DFT results

Compound  Space group  Case  Theory  Drude plasma frequency [eV]
Y2TeI2  R-3m  -  r2SCAN, from the optical spectrum  3.10
Ca4Ti2Ta3N9  P-3m1  -  r2SCAN, from the optical spectrum  4.67
La4Nb4W5O27  P-3c1  wavelength: 633, thickness: 10  r2SCAN, from the optical spectrum  3.91
In2Sn3Bi2  Pnnm  -  r2SCAN+rVV10, from the optical spectrum  5.25
Y2Sc3S6  C2/m  -  r2SCAN, from the optical spectrum  4.30
CaNdO2  I41/amd  -  r2SCAN, from the optical spectrum  5.17
AlReO4  I-4m2  -  r2SCAN, from the optical spectrum  2.76
SrLaC4  C2/m  -  r2SCAN, from the optical spectrum  3.64
Cu3Ge15O26  P1  -  r2SCAN, from the optical spectrum  1.11
Bi2InO6  P42/mnm  -  r2SCAN, from the optical spectrum  2.56
Ca2Sc4O7  P-1  -  r2SCAN, from the optical spectrum  3.13
Si13C14P  R3  -  r2SCAN, from the optical spectrum  3.22
rock salt SnAs  Fm-3m  -  r2SCAN+rVV10, from the optical spectrum  8.88
Ba2TaO4  P4/mmm  -  r2SCAN, from the optical spectrum  3.12
PtAuTe4  P-3m1  wavelength: 633, thickness: 10  r2SCAN+D4, from the optical spectrum  4.21
BSb3N  P321  wavelength: 633, thickness: 10  PBEsol, from the optical spectrum  1.96
Be12SiB6  Cm  wavelength: 633, thickness: 10  PBEsol, from the optical spectrum  4.95
Li2BaCd4  I4/mmm  -  r2SCAN, from the optical spectrum  4.06
Ti2MoSi2N6  P63/mmc  -  r2SCAN, from the optical spectrum  2.85
Ni2Ir2Pt  I4/mmm  -  r2SCAN, from the optical spectrum  5.50
LiZrSe2  Fd-3m  -  r2SCAN, from the optical spectrum  3.26
Mg12Ti3CO13N  P3m1  wavelength: 555, thickness: 200  r2SCAN, from the optical spectrum  1.92
CaHf2N3  C2/m  -  r2SCAN, from the optical spectrum  5.12
NiCu3Ga4Al4  P-43m  wavelength: 633, thickness: 10  PBEsol, from the optical spectrum  7.91
Ca4TlPb3  Im-3m  wavelength: 800, thickness: 10  PBEsol, from the optical spectrum  6.18
LiIn3Ta2O6  P63/mcm  -  r2SCAN+rVV10, from the optical spectrum  3.85
Y4PtS2  Cmcm  -  r2SCAN, from the optical spectrum  2.55
CrSi2-type TaGe2  -  wavelength: 633, thickness: 10  r2SCAN, from the optical spectrum  3.83
La8Ac3TlPo12  P-3m1  wavelength: 633, thickness: 10  r2SCAN, from the optical spectrum  2.52
Li12MgZn12In4Ge16  I-43m  -  r2SCAN, from the optical spectrum  4.49
Cu3GaS4  I-42m  -  r2SCAN, from the optical spectrum  3.62
Ba2Pd  I41/amd  -  r2SCAN, from the optical spectrum  2.09